r2SCAN+rVV10 run on CrSBr (C2/m) finished: mean distance d_avg of the 3 nearest atoms from the S site = 2.340 Å
r2SCAN+D3(BJ) run on TiVPtS6 (No. 8) finished: mean distance d_avg of the 3 nearest atoms from the S site = 2.395 Å
r2SCAN+rVV10 run on Nb2SnS6 (No. 12) finished: mean distance d_avg of the 3 nearest atoms from the S site = 2.512 Å
r2SCAN+D3(BJ) run on TaNb5C3S6 (No. 8) finished: mean distance d_avg of the 3 nearest atoms from the S site = 2.484 Å
DFT (r2SCAN) run on NiWS4 (P2/c) finished: mean distance d_avg of the 3 nearest atoms from the S site = 2.335 Å
r2SCAN+rVV10 run on MoPt3S8 (No. 12) finished: mean distance d_avg of the 3 nearest atoms from the S site = 2.401 Å
r2SCAN+D3(BJ) run on AgS2O5 (No. 15) finished: mean distance d_avg of the 3 nearest atoms from the S site = 1.558 Å
r2SCAN+D3(BJ) run on NbS2 (No. 12) (remark: doubtful: the cell's symmetry or starting geometry may have kept it from a lower structure) finished: mean distance d_avg of the 3 nearest atoms from the S site = 2.471 Å
DFT (r2SCAN) run on HfTi3S8 (C2/m) finished: mean distance d_avg of the 3 nearest atoms from the S site = 2.450 Å
r2SCAN+rVV10 run on HfSnPt2S8 (No. 12) finished: mean distance d_avg of the 3 nearest atoms from the S site = 2.474 Å
r2SCAN+rVV10 run on MoPt2S6 (No. 12) finished: mean distance d_avg of the 3 nearest atoms from the S site = 2.415 Å
DFT (r2SCAN) run on ZrTiS4 (C2/m) finished: mean distance d_avg of the 3 nearest atoms from the S site = 2.490 Å